Calculated properties

Ru(0001), with a quarter layer of O in hcp hollows (2×2), Cl atom (in Cl2Ge; bonded to Ge, and to Ru of the surface) of reacted GeCl4 (split into Cl2Ge (on O and Ru) and 2 × Cl (on Ru)), coverage 0.99 per nm² by r²SCAN on r²SCAN+rVV10 geometries (remark: other products may be lower) -> Bader charge of Cl (ground state) -0.51 e, Bader charge of Cl (with the core hole, counting its charge) 0.01 e, adsorbate's gain of Bader electrons with the core hole (which overstates the charge transfer) 0.65
bare Si(100) slab with p(2×2) dimer buckling, Cl atom (bonded to Si of the surface) of reacted SiMeCl3 (split into CH3Cl2Si (on Si) and Cl (on Si)), θ = 0.85 nm⁻² by r²SCAN on r²SCAN+rVV10 geometries (remark: other products may be lower) -> Bader charge of Cl (ground state) -0.77 e, Bader charge of Cl (with the core hole, counting its charge) -0.03 e, adsorbate's gain of Bader electrons with the core hole (which overstates the charge transfer) 0.16
dried amorphous SiO2, with strained, exposed Si and 1.4 free OH per nm², Cl atom (bonded to Al; one of 3 alike) of intact adsorbed AlCl3, coverage 0.69 per nm² by r²SCAN on r²SCAN+rVV10 geometries (remark: one small patch, and a learned potential made the glass; the surface is metastable, as it has a lower form; at best metastable, as a reacted form is lower) -> Bader charge of Cl (ground state) -0.80 e, Bader charge of Cl (with the core hole, counting its charge) 0.02 e, adsorbate's gain of Bader electrons with the core hole (which overstates the charge transfer) 0.07, range of the initial-state Cl 2p3/2 shifts over the like atoms (highest less lowest) 0.23 eV